First-principles data

With r2SCAN, we obtain for ScCuCoGa (space group F-43m, no. 216) a calculated band gap of 0.00 eV. Calculations on MnZn3Te4 (space group P-42m) (+0.8% biaxial strain in the (110) plane) with vdW-DF2 yield a calculated band gap of 0.88 eV. Calculations on delafossite silver indium oxide (space group R-3m, no. 166) (+1.6% biaxial strain in the (11-20) plane, other dimensions held) with M08-SO (remark: doubtful: the step to a band edge, which was taken from another method's bands, may not hold here) yield a calculated band gap of 4.30 eV. As measured, unstrained AgInO2 (α, delafossite, R-3m) has a band gap of 1.92 eV. Calculations on TiZrCGe (space group P-6m2, no. 187) with TM yield a calculated band gap of 0.00 eV. With DSH, we obtain for LiAgPb2I6 (space group R3, no. 146) (at 4 GPa) a calculated band gap of 3.46 eV. Calculations on Al3P2As (space group I-4m2, no. 119) (at 2 GPa) with HSE06 yield a calculated band gap of 2.14 eV. With HSE12, we obtain for W2TiSe4Te2 (space group P3m1, no. 156) (on the lattice of W2CrSe4Te2) a calculated band gap of 0.00 eV. Calculations on BaCd3O4 (space group Cmmm) with HSE06 yield a calculated band gap of 0.91 eV. With HSE06, we obtain for Li2MgGeTe4 (space group I-4) (+1% biaxial strain in the (001) plane) a calculated band gap of 1.89 eV. Calculations on Pb4SnSe2Te3 (space group R3m) with WC yield a calculated band gap of 0.23 eV. Calculations on Mg3Hf2ZrPd6 (space group Immm, no. 71) with HSE06 yield a calculated band gap of 0.00 eV. With DD-r2SCANH, we obtain for Cs2TlVSe4 (space group I-42m) (at 1 GPa) a calculated band gap of 2.86 eV. Calculations on MgHg7SSe7 (space group P3m1, no. 156) (on the lattice of MgCd7SSe7) with HSE06 yield a calculated band gap of 0.16 eV. Calculations on Nb5Ga (space group P2/m, no. 10) (+1.5% uniaxial strain along [100]) with HSE06 yield a calculated band gap of 0.00 eV. Calculations on BiSbNb2O8 (space group I-4, no. 82) with PBEsol yield a calculated band gap of 2.12 eV. Calculations on In2AlGaSe4 (space group C2, no. 5) (on the lattice of In2AlGaS4) with HSE06 yield a calculated band gap of 0.58 eV. Calculations on Co2NbSi2 (space group I4/mmm) (+1.6% biaxial strain in the (100) plane) with HSE06 yield a calculated band gap of 0.00 eV. Calculations on TiSn2S3Se3 (space group P3m1, no. 156) with rVV10 yield a calculated band gap of 0.22 eV. With DD-r2SCANH, we obtain for Sr2ZnO2I2 (space group C2/m, no. 12) a calculated band gap of 5.46 eV. With HSE06, we obtain for CaY2Pt3 (space group P4/mmm, no. 123) a calculated band gap of 0.00 eV. Calculations on Ti2TaAl (space group Fm-3m) with MS-B86bl yield a calculated band gap of 0.00 eV. Calculations on ordered In0.75Ga0.25Se (space group Cmcm, no. 63) with HISS yield a calculated band gap of 1.01 eV. Calculations on GaP (gallium phosphide) with HSE06 yield a calculated band gap of 2.28 eV. When it is measured, the band gap is 2.35 eV. Calculations on CoBiS (space group Pmn2_1, no. 31) (+0.75% biaxial strain in the (010) plane) with r2SCAN yield a calculated band gap of 0.00 eV.